DFT results

HSE06 gives orthorhombic Mg2LaPt (Cmcm, #63) a density of electronic states g(E) within roughly 0.2 eV on either side of the Fermi level of 0.400 states/eV per atom. HSE06 predicts that monoclinic K3BSb2 (C2/c, #15) (on the lattice of K3BAs2) has a computed band-gap energy of 1.56 eV. r²SCAN gives orthorhombic LiSnNO (Pmmn, #59) (on the lattice of LiTiNO) a m_e* of 0.34 mₑ. r²SCAN gives rhombohedral CdGeCl6 (R-3, #148) a Hill shear modulus of 17.36 GPa, a Hill Young's modulus E_H of 44.04 GPa, an elastic constant C11 of 49.14 GPa, an elastic constant C12 of 15.28 GPa and an elastic constant C13 of 23.50 GPa. r2SCAN+rVV10 gives NbW2Re4 (I4mm) a density of electronic states g(E) within roughly 0.2 eV on either side of the Fermi level of 0.766 states/eV per atom. PET-MAD-S 1.6 (machine-learned potential) predicts that monoclinic HfIn2F8 (C2/m, #12) has a softest optical mode frequency at q = 0 (negative if unstable) of 35.55 1/cm. r²SCAN gives orthorhombic Sr2Cu3O5 (Cmmm, #65) (+2% biaxial strain in the (010) plane) an atomic volume of 13.5 Å³ per atom. MVS predicts that Cr8Ir (I4/mmm) has a density of electronic states g(E) within roughly 0.2 eV on either side of the Fermi level of 0.977 states/eV per atom. r2SCAN-L predicts that tetragonal MnPt4Pd3 (I4/mmm, #139) has a density of electronic states g(E) within roughly 0.2 eV on either side of the Fermi level of 1.196 states/eV per atom, a spin polarisation of the electronic states near the Fermi level of 6.51 % and a maximum local spin moment of 3.967 μB. rVV10 predicts that triclinic Zr4SeS5Te2 (P1, #1) has an atomic volume of 25.9 Å³ per atom. evGW@r2SCAN predicts that AgAu3Bi4O8 (R-3m) has a computed direct band gap of 1.446 eV. HSE06 predicts that orthorhombic Li3NbS2Se2 (Cmm2, #35) has a computed band-gap energy of 3.44 eV.